Simulation summary

Q: What does PBEsol give for the (110) surface of Ti3RuPd4 [P4/mmm] (4.5 Å film)?
A: The electronic DOS in a window of about ±0.2 eV centered on the Fermi energy is 0.815 states/eV per atom.

Task: estimate the PBEsol+U+D3(BJ) result for a Cu1 Li5 O4(100) slab [P-1] (9.9 Å thick).
Answer: VBM depth below vacuum 4.4 eV

Task: estimate the HSE06 result for a Hg dopant on an In site in In1 Pd3 [Pmmn] (on 1 of 8 sublattice sites).
Answer: ΔE_sub 1.3 eV

Task: estimate the SCAN+rVV10 result for an Ir1 Na1 S2(11-20) slab [P-3m1] (9.1 Å thick).
Answer: VBM depth below vacuum 4.7 eV

Task: estimate the LDA result for a K1 O2 Sc1(11-20) slab [P63/mmc] (6.4 Å thick).
Answer: calculated smallest valence-to-conduction band gap at the same k-point 2.639 eV

Task: estimate the PBEsol result for a Gd1 K1 Te4(100) slab [P4/nbm] (10.1 Å thick).
Answer: CBM depth below vacuum 4.0 eV

Q: What does HISS+SOC give for a Br4 Cs1 Cu2 Li1(010) slab [I222] (12.5 Å thick)?
A: The calculated energy band gap is 4.6 eV.

Q: What does PBEsol give for PtRh5Al6 [Cmmm]?
A: The formation enthalpy is -1.1 eV per atom.

Q: What does PBEsol+D3(BJ) give for a neutral Cu monovacancy in Ba1 Cu2 F2 S2 Sr1 [P4mm] (32-atom cell, μi = μi(pure element)) (remark: doubtful: it includes the strain energy of another functional's geometry)?
A: The defect formation enthalpy ΔHf is 0.4 eV.

Task: estimate the PBEsol result for a Ge2 Ni7 Si1(100) slab [I4/mmm] (3.6 Å thick).
Answer: electronic DOS in a window of about ±0.2 eV centered on the Fermi energy 0.982 states/eV per atom

Task: estimate the PBEsol result for Co8 Fe4 Ge1 Si3 [Pm-3m].
Answer: calculated energy band gap 0.0 eV

Q: What does r2SCAN+SOC give for a Zn dopant on an Al site (site 1 of 3) in Al3 Ga1 Sb4 [Cc] (on 1 of 12 sublattice sites) (remark: doubtful: it includes the strain energy of another functional's geometry)?
A: The ΔE_sub is 0.6 eV.

Q: What does r2SCAN give for a Ru dopant on a Mn site in G-phase MnAl12 (on 1 of 4 sublattice sites)?
A: The ΔE_sub is -1.6 eV.

Task: estimate the PBEsol result for a Cr dopant on a Mo site in Cl6 Mo1 Na3 [P-31c] (on 1 of 4 sublattice sites).
Answer: ΔE_sub -1.1 eV

Q: What does r2SCAN give for a neutral native Ge interstitial in Ge2 Hf1 O8 Ti1 [Cm] (36 atoms/cell)?
A: The net spin magnetic moment per cell is 2 μB and the highest spin magnetic moment among all atomic sites is 0.641 μB.

Task: estimate the SOGGA result for Ag1 Bi2 Pt1 [P-3m1].
Answer: electronic DOS in a window of about ±0.4 eV centered on the Fermi energy 0.383 states/eV per atom

Task: estimate the HSE03 result for a Lu1 O4 W1(010) slab [P2/c] (11.0 Å thick) (remark: doubtful: it includes the strain energy of another functional's geometry).
Answer: surface energy γ 0.6 J/m^2

Task: estimate the PBEsol+D3 result for a Ga dopant on a Ge site in As4 Cd2 Ge1 [Pnma] (on 1 of 4 sublattice sites).
Answer: calculated energy separation between the highest filled and lowest empty states 0.000 eV

Task: estimate the PBEsol result for Cl2 Cs2 I2 Sn1 [I4/mmm].
Answer: bulk elastic modulus 16 GPa

Q: What does WC give for a Ni2 Se3 Sn1(0001) slab [P-3m1] (10.1 Å thick)?
A: The work function φ is 4.6 eV.

Q: What does HSE06 give for As1 B1 Ba1 Ir2 [I4mm]?
A: The electronic DOS in a window of about ±0.4 eV centered on the Fermi energy is 0.230 states/eV per atom.

Task: estimate the HSE06 result for Mg4Pd5Bi4 [R3m].
Answer: formation enthalpy -0.6 eV per atom

Task: estimate the HSE03 result for a (11-20) film of PdNi (about 8 Å thick, with Fe for the outermost Pd).
Answer: work function φ 3.8 eV

Task: estimate the r2SCAN+SOC result for a neutral In vacancy (9-fold site) in Y3AgIn5 [P31m] (27-atom cell, from the pure elements) (remark: doubtful: it includes the strain energy of another functional's geometry).
Answer: defect formation enthalpy ΔHf 1.3 eV

Q: What does PBEsol give for the (10-10) surface of ErCuPb [P63mc] (3.9 Å film)?
A: The work function φ is 4.0 eV.

Task: estimate the HSE06 result for a 2D form of Pt2 Se10 Sn2 Ti1.
Answer: CBM depth below vacuum 5.2 eV

Task: estimate the PET-OMat-S (machine-learned potential) result for Nb3 Pb1 Sn2 Zr3 [P-62m].
Answer: elastic constant C44 60.21 GPa, highest Γ-point phonon frequency of the simulation cell 226.3 cm^-1, νH 0.359, isotropic aggregate VP 4.614 km s⁻¹, transverse elastic wave velocity in the polycrystal 2.165 km s⁻¹ and Debye temperature derived from elastic moduli 259.9 K

Q: What does HSE06 give for a Se dopant on a Te site (next to 2 Re and 1 Sn) in Re3 S4 Sn1 Te4 [R3m] (on 1 of 16 sublattice sites)?
A: The electronic DOS in a window of about ±0.4 eV centered on the Fermi energy is 0.322 states/eV per atom.

Q: What does optB88-vdW give for a neutral native Ga interstitial in Ca1 Ga1 Ge1 Pd2 [P4/nmm] (30 atoms/cell)?
A: The electronic DOS in a window of about ±0.4 eV centered on the Fermi energy is 0.481 states/eV per atom.

Q: What does r2SCAN give for the (110) surface of Ag2ClBr [Fmm2] (8.1 Å film)?
A: The surface energy γ is 0.1 J/m^2.

Task: estimate the rVV10 result for a neutral Pt monovacancy (site 1 of 2) in Mo1 Pt2 Se8 V1 [P2] (24-atom cell, μi = μi(pure element)).
Answer: defect formation enthalpy ΔHf 1.6 eV

Task: estimate the PBEsol result for a neutral Pd antisite on the Pt site in Mg1 Pd8 Pt2 [P-1] (33-atom cell, μi = μi(pure element)).
Answer: defect formation enthalpy ΔHf 0.1 eV